DFT results

Formula & Functional & Result \\
\hline
Si(110) on BaAu2O4(112) & r2SCAN+rVV10 with HSE06 band edges & valence-band edge of Si above that of BaAu2O4 1.09 eV; conduction-band edge of Si above that of BaAu2O4 -0.798 eV \\
C2/m TaSb2(001) on P6322 BaAl2O4(0001) & r2SCAN+rVV10 & d_min (film–substrate) 2.19 Å; interfacial dipole 0.947 eV \\
MgI2(0001) on Bi2Se3(0001) & r2SCAN+rVV10 with HSE06 band edges & valence-band edge of MgI2 above that of Bi2Se3 -0.937 eV; conduction-band edge of MgI2 above that of Bi2Se3 2.98 eV \\
BeTe(110) on Ca3Ti2O7(100), fit 2 & r2SCAN+rVV10 with HSE06 band edges & valence-band edge of BeTe above that of Ca3Ti2O7 3.24 eV; conduction-band edge of BeTe above that of Ca3Ti2O7 1.59 eV \\